compound & symmetry & system & theory & remark & result \\
\hline
NiAl3 & R-3m & Cd substituting for Al (3-fold site), 8.33% Cd & PBE & - & density of electronic states g(E) within roughly 0.4 eV on either side of the Fermi level 0.368 states/eV per atom \\
Hf4AuCu(100) & C2/m & slab thickness = 22.9 Å & revPBE & - & vacuum work function 3.2 eV \\
Be2Zn6S6TeSe & Pm & bismuth on the sulfur site (BiS) (site 4 of 6), 1 in every 12 substituted & PBEsol & - & substitutional energy 3.5 eV \\
Mg4SeTe3 & P-4m2 & chlorine on the selenium site (ClSe), 1 in every 4 substituted & PET-OMat-S (machine-learned potential) & - & substitutional energy 0.3 eV \\
Cu2InGaO4 & P-6m2 & nitrogen on the oxygen site (NO) (site 4 of 4), 1 in every 24 substituted & PBE & - & total magnetic moment per cell 1 μ_B; maximum local spin moment 0.174 μ_B \\
Ge2SSe & - & sheet & LDA & - & electron affinity 3.6 eV \\
GeSiO4 & P21 & - & HSE06@PBE & - & calculated minimum direct band gap 6.226 eV \\
Pt2GeSi & - & (100) film, about 7 Å thick ({110} on the underlying tetragonal axes) & SCAN & - & density of electronic states g(E) within roughly 0.2 eV on either side of the Fermi level 0.236 states/eV per atom \\
GaAlNAs & P3m1 & (11-20) surface, 3.6 Å film & r2SCAN & - & calculated electronic band gap 2.7 eV \\
LiSbTe2 & R-3m & neutral lithium vacancy (VLi), 28-atom supercell, -1% in-plane biaxial strain, (0001)-oriented in the ordered crystal's frame, pure-element reservoirs & revPBE+D3(BJ) & doubtful: it includes the strain energy of another functional's geometry & E_form 2.0 eV \\
CuSnO2 & P4mm & nanosheet, thickness 1 layer & r²SCAN+D3(BJ) & doubtful & vacuum work function 5.3 eV \\
Hf2ZrTiO8 & Pm & chlorine on the oxygen site (ClO) (site 1 of 8), 1 in every 16 substituted & MACE-MPA-0+D3(BJ) (machine-learned potential) & - & substitutional energy 2.8 eV \\